Calculated properties

[GGA-PBE] orthorhombic FeIn₂ in No. 69: mass per unit volume = 8.004 g/cm^3, mean nearest-neighbor separation = 2.755 Å, unit cell dimension a = 5.373 Å, b-axis lattice constant = 9.350 Å, unit-cell edge length c = 9.432 Å, average distance from the In site to its 15 nearest neighbors = 3.243 Å
[PET-OMat-S (machine-learned potential)] monoclinic GST in No. 8: atomic volume = 32 Å³/atom
[PBE+D3(BJ)] VReS4 in P-6m2, +3% biaxial strain in the (0001) plane: atomic volume = 17 Å³/atom
[GGA-PBEsol] rhombohedral La₂PtSnO₆ in No. 148: mass per unit volume = 8.401 g/cm^3, mean nearest-neighbor separation = 2.151 Å, unit cell dimension a = 5.941 Å, unit-cell edge length c = 13.34 Å, average distance from the Sn site to its 6 nearest neighbors = 2.086 Å